Computed values

MgCdSi2P4 (I-4), +1.2% biaxial strain in the (001) plane
functional: PET-MAD-S 1.6 (machine-learned potential)
total energy per atom referenced to zero strain: 1.790 meV atom⁻¹
half-trace of the in-plane stress tensor (compression negative): 1.094 GPa

Hf3S3Se2Te (P3m1, No. 156), +2.25% equibiaxial strain in (0001), other strain components zero
functional: r2SCAN+D3(BJ)
total energy per atom referenced to zero strain: 11.19 meV atom⁻¹
half-trace of the in-plane stress tensor (compression negative): 3.082 GPa

CaO4Sr3 (Pm-3m, No. 221), ε = +1% along [001], all other strain components zero
functional: rigid-ion Morse (force field)
total energy per atom referenced to zero strain: 0.897 meV atom⁻¹
axial stress under uniaxial loading (tensile positive): 1.735 GPa

Ag3NbS2SeTe (Cm, No. 8), +2% equibiaxial strain in (001), other strain components zero
functional: DFT-PBEsol
total energy per atom referenced to zero strain: 4.728 meV atom⁻¹
half-trace of the in-plane stress tensor (compression negative): 1.305 GPa

Hf2CrN3 (Immm), +1.5% biaxial strain in the (001) plane, other dimensions held
functional: DFT-PBEsol
remark: doubtful: two programs disagree under PBEsol
total energy per atom referenced to zero strain: 8.901 meV atom⁻¹

Cr3N (P6_322, No. 182), -1.5% (0001) biaxial strain
functional: PET-OMat-S (machine-learned potential)
total energy per atom referenced to zero strain: 5.571 meV atom⁻¹
half-trace of the in-plane stress tensor (compression negative): -6.071 GPa

rock-salt BaO (Fm-3m), +2.4% uniaxial strain along [001], other dimensions held
functional: rev-vdW-DF2
total energy per atom referenced to zero strain: 4.925 meV atom⁻¹
axial stress under uniaxial loading (tensile positive): 2.821 GPa

Hf3Te2 (I4/mmm, No. 139), +1.5% equibiaxial strain in (001), other strain components zero
functional: rVV10
remark: doubtful
total energy per atom referenced to zero strain: 7.435 meV atom⁻¹

stannite-type Cu2HgSe4Sn, applied [001]–[110] shear of +3%
functional: DFT-PBEsol
total energy per atom referenced to zero strain: 2.039 meV atom⁻¹
σ_shear: 0.893 GPa

GeO8Zr3 (I-42m, No. 121), -2% (110) biaxial strain
functional: rigid-ion Morse (force field)
total energy per atom referenced to zero strain: 10.16 meV atom⁻¹
half-trace of the in-plane stress tensor (compression negative): -7.724 GPa

β-beryllium oxide, +1% [001] uniaxial strain
functional: PET-MAD-S 1.6 (machine-learned potential)
total energy per atom referenced to zero strain: 0.892 meV atom⁻¹
axial stress under uniaxial loading (tensile positive): 4.075 GPa

Ta2CoAl3 (R-3m), +1% uniaxial strain along [11-20]
functional: SevenNet-l3i5 (machine-learned potential)
total energy per atom referenced to zero strain: 0.839 meV atom⁻¹
axial stress under uniaxial loading (tensile positive): 1.806 GPa

titanium dioxide (Pna2_1, No. 33), +2% [010] uniaxial strain
functional: GFN1-xTB (tight binding)
total energy per atom referenced to zero strain: 0.898 meV atom⁻¹
axial stress under uniaxial loading (tensile positive): 0.697 GPa

CaIr2Zr2 (I4/mmm, No. 139), +3% (001) biaxial strain
functional: PET-OMAD-S (machine-learned potential)
total energy per atom referenced to zero strain: 17.45 meV atom⁻¹
half-trace of the in-plane stress tensor (compression negative): 4.284 GPa

SeZr2 (P6_3/mmc, No. 194), +1.5% (11-20) biaxial strain
functional: PET-MAD-S 1.6 (machine-learned potential)
total energy per atom referenced to zero strain: 4.845 meV atom⁻¹
half-trace of the in-plane stress tensor (compression negative): 2.362 GPa

NiPt7 (Fm-3m, No. 225), -1% (001) biaxial strain
functional: MEAM (force field)
total energy per atom referenced to zero strain: 2.433 meV atom⁻¹
half-trace of the in-plane stress tensor (compression negative): -2.745 GPa